Simulation summary

1. amorphous gallium zinc oxide with an atomic Ga:Zn ratio of 5:1, Zn atom (bonded to 4 O; 3.32 Å from the defect) at an O vacancy holding two H (charge +2; as one H on metal and a hydroxyl; the missing O was bonded to 2 Ga and 1 Zn; nearest metals Ga at 1.8 Å, Ga at 2.1 Å, Zn at 2.5 Å, Ga at 2.9 Å and Ga at 3.1 Å): HSE06 on r2SCAN geometries (remark: such values missed their lab check; a learned potential made the glass) ⁶⁷Zn NQCC (C_Q) -26.3 MHz
2. amorphous gallium zinc oxide with an atomic Ga:Zn ratio of 1:1, Zn atom (bonded to 4 O; 3.91 Å from the defect) at an O vacancy holding two H (charge +2; as one H on metal and a hydroxyl; the missing O was bonded to 2 Ga and 1 Zn; nearest metals Zn at 1.7 Å, Ga at 1.8 Å, Ga at 3.0 Å, Ga at 3.1 Å and Ga at 3.6 Å): r2SCAN meta-GGA (remark: such values missed their lab check; a learned potential made the glass; includes a lasting rearrangement of the glass) ⁶⁷Zn NQCC (C_Q) -20.0 MHz, electric field gradient asymmetry parameter 0.54